Computed values

We ran LDA on a (001)-oriented SrTiO3/BaTiO3 perovskite superlattice (period of 1 + 3 cation planes, relaxed to zero stress) (remark: not checked against measurements) and found that its energy relative to 0.25 perovskite SrTiO3 + 0.75 perovskite BaTiO3 is 9.2 meV per formula unit.